B3LYP-D4/C-PCM predicts that the intermediate in the aqueous cleavage of the Sn-O bond of Sn(CH3)2(OH)-OSn(OH)2CH3 (a cluster model of a tin-oxo resist) by H2O2 (keeping its O-O bond) (3 further explicit waters, etchant at 1 mol/L, a path on which the metal first binds the new group; at this point: with the bond whole and a new group other than water on the metal) has a distance between the central Sn and the leaving O of 2.098 Å.

DFT-HSE06 gives Ge on Zr's site next to Ge on Zr's site in monoclinic ZrO2 (space group P21/c) (charge -1, spin 1/2, about C1 symmetry, nucleus: Zr with 7 O at 2.05 to 2.27 Å, 3.64 Å from the atom with the most spin) (remark: this charge is never the stable one; the isotropic part is numerically unsure by about 3 MHz; the isotropic part lacks core polarization) a ⁹¹Zr principal hyperfine coupling constant of smallest magnitude of -4.66 MHz, a ⁹¹Zr hyperfine interaction tensor eigenvalue of second-largest magnitude of -5.15 MHz and a ⁹¹Zr hyperfine interaction tensor eigenvalue of greatest magnitude of -8.53 MHz.

RPBE//r2SCAN+rVV10 gives the removal of one surface atom as NH3(g) on GaN(10-10), with one OH on each top Ga and one H on each top N, after adsorbing 6.1 HCl per nm² (0.99 nm² cell) (remark: not checked against measurements; a rebuilt layer, which a real surface needn't reach; an upper bound) an E_rem, lowest value among the sites found, any ligands sourced from the surface of 0.51 eV.

transition-state theory on ωB97M-V//r2SCAN+rVV10 predicts that the etch step (*N)2SiF2 + HF(g) → (*N)SiF3 + *NH (HF breaking the Si-N back bond; once the site has reacted with 1 HF; the site also has a dative bond to *NH2) on β-Si3N4(0001) surface with 6.0 NH2 and 6.0 NH groups per nm² (periodic surface cell, 1.50 nm² in area) (remark: r2SCAN+rVV10 missed its lab check on barriers; a higher saddle may lie on the way) has a log10 of the rate in s⁻¹ at which a free site reacts over the barrier with the gas at 1 Torr, 250 °C of -0.8, a log10 of the rate in s⁻¹ at which a free site reacts over the barrier with the gas at 1 Torr, 600 °C of 0.5, a base-10 logarithm of the forward rate constant in s⁻¹ at 25 °C, with the adsorbed state as the initial state of -5.3, a base-10 logarithm of the forward rate constant in s⁻¹ at 250 °C, with the adsorbed state as the initial state of 2.4 and a base-10 logarithm of the forward rate constant in s⁻¹ at 600 °C, with the adsorbed state as the initial state of 6.5.